Computed values

We ran transition-state theory on rev-vdW-DF2//r²SCAN+rVV10 on the reaction O-H* + MoO2Cl2 → O-MoO2Cl* + HCl at a full inhibitor layer of (dimethylamino)dimethyl(3,3,3-trifluoropropyl)silane (bound by SiMe2(C2H4CF3)(NMe2) + H* → SiC5H10F3* + C2H7N; 2.1 per nm²), less one molecule per cell, on amorphous SiO2 with 4.1 OH per nm² (1.45 nm² cell, gas at 10 Pa) (remark: not checked against measurements; one patch of a glass that a learned potential made; the slab has a lower form; with estimated vibrations) and found that its log10 of the net rate per site in s⁻¹, ignoring competing reactions (250 °C) is -3.6, its log10 of the net rate per site in s⁻¹, ignoring competing reactions (400 °C) is -3.2 and its log10 of the net rate per site in s⁻¹, ignoring competing reactions (550 °C) is -2.9.
We ran HSE06-D3(BJ)//r²SCAN+rVV10 on MoO2Cl2 adsorbed on a full inhibitor layer of aniline (bound by aniline + NH2* → C6H6N* + NH3; 3.8 per nm²), less one molecule per cell, on aminated m-HfO2(001) (3.8 μ-NH2 and 3.8 μ-OH per nm²) (1.06 nm² supercell) (remark: not checked against measurements; the slab has a lower form) and found that its molecular adsorption energy (negative if bound) is -1.66 eV.
When the reaction RuO4 → RuO3* + O* at a full inhibitor layer of 1-hexyne (bound by BuCCH → C6H9* + ½ H2; 5.6 per nm²), less one molecule per cell, on TiN (100), bare (cell footprint 1.78 nm², gas pressure set to 10 Pa) is calculated with transition-state theory on rev-vdW-DF2//r²SCAN+rVV10 (remark: not checked against measurements; a surface atom is drawn up, over an unknown barrier; from a constrained structure, not a true saddle; its electronic state is in doubt; the adsorbed precursor is ionized, so this holds only at about one per cell; the inhibitors move aside, over an unknown barrier; the top may be a constrained point on the way into the layer; the top of the way in, as none of the reaction's own was located; with estimated vibrations), the log10 of the rate constant of the reaction from the adsorbed state in s⁻¹ (250 °C) is 8.1.
We ran transition-state theory on r²SCAN+rVV10 on the reaction [C4H10Si]H* + Ru(EtCp)2 → [C4H10Si]Ru(EtCp)* + EtCpH (Ru(EtCp)2 = bis(ethylcyclopentadienyl)ruthenium) at a full inhibitor layer of butylsilane (bound by SiH3(nBu) → SiC4H11* + ½ H2; 6.1 per nm²), less one molecule per cell, on clean (111) facet of Cu (cell footprint 1.48 nm², gas pressure set to 10 Pa) (remark: not checked against measurements; from a constrained structure, not a true saddle; its electronic state is in doubt; with estimated vibrations) and found that its log10 of the prefactor of the reaction from the adsorbed state in s⁻¹ (250 °C) is 13.9 and its log10 of the rate constant of the reaction from the adsorbed state in s⁻¹ (250 °C) is -44.0.
We ran r²SCAN+rVV10 on the reaction C2H5S* + H2O → EtSH + OH* at a full inhibitor layer of ethanethiol (bound by EtSH → C2H5S* + ½ H2; 6.1 per nm²) on bare W(110) (1.48 nm² cell) and found that its H-S distance at the transition state (a bond that the reaction forms) is 1.56 Å, its O-H distance at the transition state (a bond that the reaction breaks) is 1.26 Å, its S-W distance at the transition state (a bond that the reaction breaks, shortest of 3) is 2.45 Å, its S-W distance at the transition state (a bond that the reaction breaks, longest of 3) is 3.22 Å, its lower bound on the transition state's imaginary frequency is 896 cm-1 and its zero-point correction to the transition-state energy (relative to the separated reactants) is -0.01 eV.
When the reaction HfCp(NMe2)3 → Hf(C5H5)(NMe2)2* + NMe2* (HfCp(NMe2)3 = (cyclopentadienyl)tris(dimethylamido)hafnium) at a full inhibitor layer of butyl(dimethylamino)dimethylsilane (bound by SiMe2(nBu)(NMe2) → SiC8H20N* + ½ H2; 1.9 per nm²) on bare Ru(0001) (1.57 nm² cell) is calculated with r²SCAN+rVV10 (remark: the inhibitors move aside, over an unknown barrier), the Bader charge of the reacting Ru atom at the transition state is 0.16 e, the Bader charge of the reacting Hf atom at the transition state is 2.24 e and the Bader charge of the reacting N atom at the transition state is -1.09 e.